Computed values

orthorhombic WP | r²SCAN | density: 12.28 g/cm^3 | energy of cohesion: 6.07 eV per atom | total density of states (TDOS) at EF: 0.365 per eV per atom [expt.: density 12.3 g/cm³ (MnP-type)]
MgIBr (P-3m1) | r²SCAN | density: 4.00 g/cm^3 | energy above the convex hull of competing phases: 25 meV atom⁻¹ | energy of cohesion: 2.87 eV per atom
CoPtGa3 (P3m1) | r²SCAN | density: 10.39 g/cm^3 | energy above the convex hull of competing phases: 69 meV atom⁻¹ | energy of cohesion: 4.17 eV per atom | total density of states (TDOS) at EF: 0.45 per eV per atom
ZrScF7 (P-42_1m) | r²SCAN | density: 3.55 g/cm^3 | energy above the convex hull of competing phases: 63 meV atom⁻¹ | energy of cohesion: 5.84 eV per atom
Al5Pt4Ir9Zr2 (P4/mmm) | r²SCAN | density: 16.03 g/cm^3 | energy above the convex hull of competing phases: 86 meV atom⁻¹ | energy of cohesion: 6.65 eV per atom | total density of states (TDOS) at EF: 0.50 per eV per atom
hcp Sc (P63/mmc), no spin | PBE | density: 3.03 g/cm^3 | energy of cohesion: 4.12 eV per atom | total density of states (TDOS) at EF: 2.09 per eV per atom [expt.: Sc (P63/mmc): cohesive energy 91 kcal/mol, or 3.95 eV per atom (heat of atomisation); Sc (α, P63/mmc): density 2.99 g/cm³ (293 K)]
B19 IrMo | PBE | density: 15.99 g/cm^3 | energy of cohesion: 7.16 eV per atom | total density of states (TDOS) at EF: 0.69 per eV per atom
Ga2RuAc (P2_1/m) | r²SCAN | density: 8.77 g/cm^3 | energy above the convex hull of competing phases: 38 meV atom⁻¹ | energy of cohesion: 4.41 eV per atom | total density of states (TDOS) at EF: 0.67 per eV per atom
Zr2NiS4 (Pm) | r²SCAN | density: 4.52 g/cm^3 | energy of cohesion: 5.55 eV per atom
BiNd3O4Cl4 (Pmm2) | r²SCAN | density: 6.27 g/cm^3 | energy above the convex hull of competing phases: -8 meV atom⁻¹
Tl2Pd6H (Fm-3m) | r²SCAN | density: 12.94 g/cm^3 | energy of cohesion: 3.71 eV per atom | total density of states (TDOS) at EF: 0.502 per eV per atom
half-Heusler BiNiY | r2SCAN+rVV10 | density: 8.95 g/cm^3 | energy above the convex hull of competing phases: -6 meV atom⁻¹ | energy of cohesion: 4.70 eV per atom
Hg2Cd3Cl10 (R-3m) | r2SCAN+rVV10 | density: 3.79 g/cm^3 | energy of cohesion: 2.32 eV per atom
Th16As2O29 (Fmm2) | r²SCAN | density: 9.50 g/cm^3 | energy above the convex hull of competing phases: 209 meV atom⁻¹ | energy of cohesion: 7.69 eV per atom
melilite-type ZnSr2Ge2OS6 | r²SCAN | density: 3.57 g/cm^3 | energy above the convex hull of competing phases: -40 meV atom⁻¹ | energy of cohesion: 4.23 eV per atom [expt.: density 3.588 g/cm³ (tetragonal, calculated from X-ray cell)]
LaPt3B (P4mm) | r²SCAN | density: 14.57 g/cm^3 | energy above the convex hull of competing phases: -47 meV atom⁻¹ | energy of cohesion: 6.40 eV per atom | total density of states (TDOS) at EF: 0.11 per eV per atom
OsCa3C (Pmmm) | r2SCAN+rVV10 | density: 4.14 g/cm^3 | energy of cohesion: 4.53 eV per atom | total density of states (TDOS) at EF: 0.53 per eV per atom
MgAc2BaO5 (I4/mcm) | r²SCAN | density: 7.73 g/cm^3 | energy above the convex hull of competing phases: 31 meV atom⁻¹ | energy of cohesion: 6.02 eV per atom
cubic perovskite MgAgF3 | r²SCAN | density: 5.25 g/cm^3 | energy above the convex hull of competing phases: 15 meV atom⁻¹ | energy of cohesion: 4.20 eV per atom
BiSeI (P3m1) | r2SCAN+rVV10 | density: 6.62 g/cm^3 | energy above the convex hull of competing phases: 8 meV atom⁻¹ | energy of cohesion: 2.72 eV per atom [expt.: BiSeI (Pnma): density 7.16 g/cm³ (298 K, X-ray)]
PbPt2Cs2 (Immm) | PBE | density: 8.32 g/cm^3 | energy of cohesion: 3.18 eV per atom | total density of states (TDOS) at EF: 0.57 per eV per atom
Zn2MgBa2 (P4/mbm) | PBEsol | density: 4.61 g/cm^3 | total density of states (TDOS) at EF: 0.87 per eV per atom
Ba3Sr2Nb4O15 (P-3m1) | r²SCAN | density: 5.92 g/cm^3 | energy above the convex hull of competing phases: 2 meV atom⁻¹ | energy of cohesion: 6.46 eV per atom
LaNCl (C2/m) | r2SCAN+rVV10 | density: 4.82 g/cm^3 | energy above the convex hull of competing phases: 77 meV atom⁻¹ | energy of cohesion: 5.49 eV per atom